PET-OMat-S (machine-learned potential) gives a V_Al^{0} center (site 2 of 6) in ordered Ta0.5Nb0.5MoAl6 (Pmmm) (32-atom cell, from the pure elements) a formation energy of 1.53 eV.
GGA-PBEsol gives TiCdPAs (R3m) a formation energy of -0.16 eV/atom.
MACE-MPA-0 (machine-learned potential) predicts that Se substituting for Br in CsCl-type CsBr (Pm-3m) (1 in 16) has a substitution energy of 2.61 eV.
GGA-PBEsol gives CdCl2-type NiI2 (R-3m) (remark: not the ground state) a magnetic moment of 0.66 μB/atom.